Simulation summary

Formula & System & Method & Remark & Result \\
\hline
clean ruthenium (0001) surface & reaction HfCp(NMe2)3 → Hf(C5H5)(NMe2)2* + NMe2* (HfCp(NMe2)3 = (cyclopentadienyl)tris(dimethylamido)hafnium) at a full inhibitor layer of benzaldehyde (bound by benzaldehyde → C7H5O* + ½ H2; 2.5 per nm²), surface cell area 1.57 nm², p = 10 Pa & transition-state theory on r2SCAN+rVV10 & not checked against measurements; no saddle was found; the inhibitors move aside, over an unknown barrier; the product can fall back, so it assumes a further step that takes 1 s; the products lie above the transition state; with estimated vibrations & log10 of the net rate per site in s⁻¹ at 150 °C, for this reaction in the absence of competing ones -37.2; log10 of the net rate per site in s⁻¹ at 250 °C, for this reaction in the absence of competing ones -34.0; log10 of the net rate per site in s⁻¹ at 350 °C, for this reaction in the absence of competing ones -31.8 \\
amorphous SiO2 surface with an OH density of 4.1 nm⁻² & reaction O-H* + Ru(C6H6)(chd) → O-Ru(C6H6)(chd·H)* (Ru(C6H6)(chd) = (benzene)(1,3-cyclohexadiene)ruthenium), surface cell area 1.45 nm², p = 10 Pa & transition-state theory on ωB97M-V//r2SCAN+rVV10 & r2SCAN+rVV10 missed its lab check on sticking probabilities; a lower path may exist; one patch of a glass that a learned potential made; the product can fall back, so it assumes a further step that takes 1 s; the slab has a lower form & log10 of the net rate per site in s⁻¹ at 150 °C, for this reaction in the absence of competing ones 1.1; log10 of the net rate per site in s⁻¹ at 250 °C, for this reaction in the absence of competing ones -2.0; log10 of the net rate per site in s⁻¹ at 350 °C, for this reaction in the absence of competing ones -4.2; log10 of the net rate per site in s⁻¹ at 450 °C, for this reaction in the absence of competing ones -5.7 \\
amorphous Si3N4 with 4.3 NH2 and 4.3 NH per nm² & reaction CoCp(CO)2 → CoC7H5O2* (in which the surface's Si-N bond parts; CoCp(CO)2 = dicarbonyl(cyclopentadienyl)cobalt), 1.16 nm² cell, gas at 10 Pa & transition-state theory on HSE06-D3(BJ)//r2SCAN+rVV10 & r2SCAN+rVV10 missed its lab check on sticking probabilities; its edge-sharing tetrahedra may be unusually reactive; one patch of a glass that a learned potential made; the product can fall back, so it assumes a further step that takes 1 s; the slab has a lower form; with estimated vibrations & log10 of the net rate per site in s⁻¹ at 150 °C, for this reaction in the absence of competing ones -12.6; log10 of the net rate per site in s⁻¹ at 250 °C, for this reaction in the absence of competing ones -10.6; log10 of the net rate per site in s⁻¹ at 350 °C, for this reaction in the absence of competing ones -9.5; log10 of the net rate per site in s⁻¹ at 450 °C, for this reaction in the absence of competing ones -9.9 \\